Calculated properties

Task: estimate the DFT (PBEsol) result for Zr4Ir4SiGe3 (Pm).
Answer: bulk modulus B 206 GPa

Q: What does DFT (PBEsol) give for Ag2AlTe3 (Cc)?
A: The bulk modulus B is 50 GPa.